First-principles data

- MgAuZn (space group Pm, No. 6): PBEsol density of electronic states g(E) within roughly 0.2 eV on either side of the Fermi level 0.305 states/eV per atom, orientationally averaged unscreened plasma frequency 7.638 eV, direction-averaged resistivity scaling figure of merit (ρ<sub>0λ</sub>) 9.624 10⁻¹⁶ Ω m²
- LiCdSeI (space group R3m, No. 160): PBEsol E<sub>form</sub> -0.93 eV/atom
- B<sub>2</sub>CTe (space group I-42d, No. 122): DD-r2SCANH theoretical direct gap E<sub>g</sub>,dir 0.990 eV
- SrCa<sub>2</sub>Mg<sub>6</sub>N<sub>6</sub> (space group P-31m, No. 162): HSE06 (remark: doubtful: it includes the strain energy of another functional's geometry) formation energy referenced to the P-3m1 phases of SrMg<sub>2</sub>N<sub>2</sub> and CaMg<sub>2</sub>N<sub>2</sub> 8.604 meV per atom
- Cd3Sn2ZnO6 (space group C2): PBEsol m<sub>e</sub>* 1.08 m₀
- L12 HfIr<sub>3</sub>: LDA E<sub>form</sub> -0.78 eV/atom
- pyrochlore Sc2Si2O7 (space group Fd-3m): LDA one-third of the trace of the high-frequency dielectric tensor 4.469, long-wavelength refractive index n<sub>∞</sub> averaged over polarisation directions 2.114, birefringence n<sub>∥</sub> − n<sub>⊥</sub> relative to the optic axis 0.000; vs lab value: Sc2Si2O7 (C2/m): refractive index = 1.785 (at 589 nm, middle principal value)
- ordered PbGe<sub>0.5</sub>Si<sub>4.5</sub> (space group P3m1, No. 156): PET-MAD-S 1.6 (machine-learned potential) K<sub>0</sub> 69 GPa
- ZrIn<sub>3</sub> (space group I4/mmm, No. 139), +2.4% equibiaxial strain in (001): HSEsol theoretical bandgap 0.00 eV
- CaZn<sub>3</sub>In (space group I4mm, No. 107), same cell size and shape as BaZn<sub>3</sub>In: PBEsol density of electronic states g(E) within roughly 0.2 eV on either side of the Fermi level 0.463 states/eV per atom
- Pb<sub>4</sub>SnSe<sub>5</sub> (space group C2/m, No. 12): r2SCAN (remark: doubtful) hole eff. mass (directional harmonic avg.) 0.111 m₀
- InGa<sub>3</sub>P<sub>2</sub>Sb<sub>2</sub> (space group P-4m2, No. 115): HSE06 (remark: doubtful: it includes the strain energy of another functional's geometry) E<sub>form</sub> -0.26 eV/atom